Compound & Space group & System & measured & Functional & Result \\
\hline
Ti4Fe & I4/m & - & - & r²SCAN+rVV10 & largest atomic moment 1.05 μB; magnetisation 0.10 T; size of the spin polarisation at Fermi level 1 %; lead of parallel spins over the best other order 6 meV per magnetic atom \\
hexagonal Co12Ho2Si7 & P-6 & - & - & DFT (r2SCAN) & shear modulus 88 GPa; Young's modulus 226 GPa \\
tetragonal AlCdHgAgS4 & I-4 & - & - & r²SCAN+rVV10 & volume 23.1 Å³/atom \\
cubic RhRaP & P2_13 & - & - & DFT (r2SCAN) & formation energy -0.99 eV/atom \\
triclinic Y2Ge2O7 & P-1 & - & - & hybrid DFT (HSE06) & computed least direct gap 5.15 eV; computed band gap with spin-orbit coupling 5.15 eV \\
orthorhombic FeTaGe & Pnma & (013) face & - & DFT (r2SCAN) & surface energy 2.06 J/m2 \\
hexagonal Co3Si & P6_3/mmc & - & Co3Si (phase not stated): band gap = 0 eV (metallic, no gap) & DFT (r2SCAN) & computed band gap 0.00 eV \\
BaTa2O3(PO4)2 & R-3c & - & - & hybrid DFT (HSE06) & formation energy -2.85 eV/atom \\
Ba3RuO6 & P21/c & - & - & DFT (r2SCAN) & volume 16.7 Å³/atom \\
Rb2Se5 & P212121 & - & - & r²SCAN+rVV10 & net magnetic moment 0.00 μB/atom \\
tetragonal SnIn2Se & I-42d & - & - & hybrid DFT (HSE06) & computed band gap 0.00 eV \\
monoclinic CsHS3 & P2_1 & - & - & r²SCAN+rVV10 & formation energy -0.57 eV/atom \\